Formula & Symmetry & Case & Method & Remark & Isotropic ¹³C hyperfine coupling constant [MHz] & Dipolar ¹³C hyperfine coupling constant T (A∥ = a_iso + 2T) [MHz] & Voronoi atomic spin population ρ [electrons] \\
\hline
carbon (C) & Fd-3m, No. 227 & O–Al complex (O_C–Al_C), charge 0, spin 1/2, about Cs symmetry, nucleus: C with 4 C at 1.53 to 1.55 Å, 2.32 Å from the atom with the most spin, mean of 2 alike & PBEsol on HSE06 geometries & - & 38.9 & 4.94 & 0.042 \\
4H-carborundum & - & Ge–B complex (Ge_Si–B_C), 4H polytype, charge +1, spin 1, on the hexagonal site of Si and the quasi-cubic site of C, about C1 symmetry, nucleus: C with 4 Si at 1.89 to 1.90 Å, 3.04 Å from the atom with the most spin & PBEsol on HSE06 geometries & the ground state is unsure & 4.83 & 4.54 & 0.100 \\